compound	space group	case	functional	remark	surface energy per unit area [J/m^2]
Rh2WO6	P42/mnm	(210) surface	DFT-r2SCAN	-	1.57
HgGa2SnAs4(121) surface	I-4, tetragonal	-	r2SCAN+rVV10	-	0.70
ScBeCH	P63mc	(0001) surface	DFT-r2SCAN	-	1.16
B20 CoSi	P213	(201) surface, no spin	DFT-PBEsol	-	2.47
Ca2CuTaO6	P21/c	(012) surface	DFT-r2SCAN	may be polar	1.37
ZnGe(NH3)2(S4)S2	I212121	(101) surface	DFT-r2SCAN	-	0.22
MgHgSe2(010) surface	Pmn21, orthorhombic	-	r2SCAN+rVV10	-	0.32
MnGaAs2(001) surface	I-42d, tetragonal	-	DFT-r2SCAN	-	0.71
Nb6NiCu(221) surface	Pm-3, cubic	-	DFT-r2SCAN	-	2.45
lautite (CuAsS)	-	(301) slab	DFT-r2SCAN	-	0.44
LiGaGeSiN4(230) surface	Pc, monoclinic	-	DFT-r2SCAN	may be polar	2.13
TaNi9Ga2(100) surface	P4/mmm, tetragonal	-	DFT-r2SCAN	-	2.55